With r2SCAN+rVV10, we obtain for the (1 0 -1) surface of monoclinic N2O4 (No. 14) a surface energy of 0.2 J/m².